Simulation summary

According to DFT-r2SCAN, In substituting for Nb in NbS (P3m1) (1 in 18) has a N(E) within ~0.4 eV of E_F of 0.618 states/eV per atom.
At the r2SCAN+D3(BJ) level, the neutral hydrogen interstitial in orthorhombic W2TiMoS8 (Pmm2) (vs. pure elements, 24 atoms/cell) shows a formation energy of -0.12 eV.
At the PET-OMat-S (machine-learned potential) level, tetragonal RhPd8 (I4/mmm) shows a bulk modulus B of 159 GPa.
According to DFT-HSE06, a substitutional oxygen impurity at the nitrogen site (next to 2 Al, 1 Ga and 1 In) in monoclinic InGaAl3N5 (Cm) (1-in-15 replacement) has a calculated largest eigenvalue gap in the neighborhood of the Fermi level of 2.407 eV and a calculated electronic gap between occupied and empty levels of 0.000 eV.